Calculated properties

Sn solute in hexagonal NbN (niobium(III) nitride) [P-6m2] (rich limits from the elemental reference phases or the onset of spontaneous vacancy formation, neglecting secondary compound phases) was studied in optB86b-vdW on r²SCAN geometries (remark: the same calculation in r2SCAN missed its lab check; this route is in doubt), where its equilibrium Ea for N-vacancy-assisted diffusion from the ground-state site, Nb-rich equals 8.55 eV and its equilibrium activation energy for diffusion by the N vacancy mechanism, relative to its most stable site (N-rich limit) equals 16.56 eV.